| Crystal | Space group | Method | Remark | Result |
|---|---|---|---|---|
| rubidium potassium gallium arsenide (Rb<sub>2</sub>KGaAs<sub>2</sub>) | Ibam, no. 72 | r2SCAN+rVV10 | - | formation energy -0.59 eV per atom |
| Hf<sub>3</sub>Al<sub>5</sub> intermetallic | Pmmm, no. 47 | r²SCAN | - | elastic constant (C11) 198 GPa; elastic constant (C12) 74.5 GPa; elastic constant (C13) 79.4 GPa; elastic constant (C22) 195 GPa; elastic constant (C23) 58.6 GPa; elastic constant (C33) 207 GPa |
| Ag<sub>2</sub>Mg<sub>2</sub>SeO<sub>6</sub> | C2/m, no. 12 | r2SCAN+SOC | - | valence spin splitting 0.00 meV; valence spin splitting coefficient α 0.00 eV Å; conduction spin splitting 0.00 meV; conduction spin splitting coefficient α 0.00 eV Å |
| C13H32Br2N2O2 | P1 | r2SCAN+rVV10 | - | elastic constant (C44) 4.4 GPa; elastic constant (C55) 7.6 GPa; elastic constant (C66) 5.0 GPa; elastic constant (C14) -0.5 GPa; elastic constant (C15) 0.4 GPa; elastic constant (C16) -0.5 GPa |
| La<sub>3</sub>Mg<sub>7</sub>Al<sub>4</sub> intermetallic | C2/m, no. 12 | r²SCAN | - | width of hyperbolic range 0.00 eV; mean interband ε2 from 800 to 2500 nm 43 |
| LiScPtAl intermetallic | F-43m, no. 216 | r²SCAN | - | mean Bader charge (Li) 0.83 e; mean Bader charge (Sc) 1.56 e; mean Bader charge (Pt) -3.44 e; mean Bader charge (Al) 1.04 e |
| Ca4Ga2Si5 | P2/m | r²SCAN | - | reflectance (450 nm) 49 %; reflectance (550 nm) 49 %; reflectance (633 nm) 44 %; reflectance (650 nm) 44 % |
| Tb<sub>2</sub>OSeF<sub>2</sub> | P6<sub>3</sub>/m, no. 176 | HSE06 | 4f levels left out | calculated band gap 3.83 eV |